At the hybrid DFT (HSE06) level, the F–Al complex (F_i–Al_Si) in α-quartz SiO2 (charge -1, spin 1/2, about C1 symmetry, nucleus: O with 1 Si at 1.70 Å and 1 Al at 1.83 Å, with the most spin) shows an oxygen-17 hyperfine interaction tensor eigenvalue closest to zero of 75.6 MHz, a ¹⁷O HFC principal value Aii (second largest in magnitude) of 76.4 MHz, a principal component of A(¹⁷O) with the largest absolute value of -278 MHz and an A_iso^core(¹⁷O) of 99.6 MHz.

At the hybrid DFT (HSE06) level, Al at the Zr position (AlZr) in baddeleyite (ZrO2) (charge +1, spin 1, about C1 symmetry, nucleus: O with 3 Zr at 2.05 to 2.17 Å, 4.71 Å from the atom with the most spin) (remark: a lower, rearranged state exists) shows an oxygen-17 hyperfine interaction tensor eigenvalue closest to zero of 0.54 MHz, a ¹⁷O HFC principal value Aii (second largest in magnitude) of 0.69 MHz, a principal component of A(¹⁷O) with the largest absolute value of -16.2 MHz and an A_iso^core(¹⁷O) of 4.71 MHz.

At the hybrid DFT (HSE06) level, Ni at the Hf position (NiHf) in monoclinic HfO2 (charge -2, spin 1, about C1 symmetry, nucleus: O with 2 Hf at 2.00 to 2.06 Å and 1 Ni at 2.09 Å, 2.09 Å from the atom with the most spin) shows an oxygen-17 hyperfine interaction tensor eigenvalue closest to zero of -16.7 MHz, a ¹⁷O HFC principal value Aii (second largest in magnitude) of -16.8 MHz, a principal component of A(¹⁷O) with the largest absolute value of -27.8 MHz and an A_iso^core(¹⁷O) of 2.11 MHz.

At the hybrid DFT (HSE06) level, the F–Mg complex (F_i–Mg_Zn) in InGaZnO4 (indium gallium zinc oxide) in P2/m (Ga and Zn ordered in rows, charge 0, spin 1/2, about C1 symmetry, nucleus: O with 1 Ga at 1.88 Å and 2 Zn at 1.97 to 2.02 Å, 2.27 Å from the atom with the most spin) (remark: a lower, rearranged state exists) shows an oxygen-17 hyperfine interaction tensor eigenvalue closest to zero of -21.9 MHz, a ¹⁷O HFC principal value Aii (second largest in magnitude) of -22.3 MHz, a principal component of A(¹⁷O) with the largest absolute value of -181 MHz and an A_iso^core(¹⁷O) of 45.2 MHz.

According to hybrid DFT (HSE06), the vacancy–Al complex (VO–AlTi) in rutile TiO2 (charge +2, spin 1/2, about C1 symmetry, nucleus: O with 1 Al at 1.92 Å and 2 Ti at 2.18 to 2.20 Å, with the most spin) has an oxygen-17 hyperfine interaction tensor eigenvalue closest to zero of 76.4 MHz, a ¹⁷O HFC principal value Aii (second largest in magnitude) of 77.6 MHz, a principal component of A(¹⁷O) with the largest absolute value of -317 MHz and an A_iso^core(¹⁷O) of 113 MHz.

According to hybrid DFT (HSE06), Al at the Hf position (AlHf) in ordered Hf0.5Zr0.5O2 in Pc (polar orthorhombic phase, Hf and Zr in alternate (001) planes, charge 0, spin 1/2, about C1 symmetry, nucleus: O with 1 Al at 1.97 Å, 1 Zr at 2.40 Å and 1 Hf at 2.44 Å, with the most spin) (remark: a lower, rearranged state exists) has an oxygen-17 hyperfine interaction tensor eigenvalue closest to zero of 73.4 MHz, a ¹⁷O HFC principal value Aii (second largest in magnitude) of 73.6 MHz, a principal component of A(¹⁷O) with the largest absolute value of -297 MHz and an A_iso^core(¹⁷O) of 106 MHz.

According to hybrid DFT (HSE06), the vacancy–N complex (VO–NO) in corundum (Al2O3) (charge +2, spin 1/2, about C1 symmetry, nucleus: O with 4 Al at 1.87 to 1.96 Å, 2.57 Å from the atom with the most spin) has an oxygen-17 hyperfine interaction tensor eigenvalue closest to zero of -3.49 MHz, a ¹⁷O HFC principal value Aii (second largest in magnitude) of -3.61 MHz, a principal component of A(¹⁷O) with the largest absolute value of -19.8 MHz and an A_iso^core(¹⁷O) of 4.05 MHz.